DFT results

Ni at the fcc Rh Σ5 (310)[001] symmetric tilt GB, Rh-site substitution, d = 0.6 Å from the GB plane, GB area per solute 0.91 nm² by r²SCAN (remark: this method missed its lab check) -> segregation energy from a substitutional site in bulk Rh (negative if bound) -0.06 eV